First-principles data

Compound  Symmetry  Case  Method  Spacing of the C-C neighbours stretched most by the load at 27.5% strain in tension [Å]  Spacing of the C-C neighbours stretched most by the load at 30% strain in tension [Å]  Spacing of the C-C neighbours stretched most by the load at 32.5% strain in tension [Å]  Spacing of the C-C neighbours stretched most by the load at 35% strain in tension [Å]  Spacing of the C-C neighbours stretched most by the load at 37.5% strain in tension [Å]  Spacing of the C-C neighbours stretched most by the load at 40% strain in tension [Å]
C  Fd-3m, no. 227  uniaxial tension along [100] superimposed on a constant hydrostatic tensile stress of 2 GPa, other stress components relaxed, stress and strain relative to the hydrostatic state  DFT-r2SCAN  1.708  1.726  1.746  1.766  1.786  1.807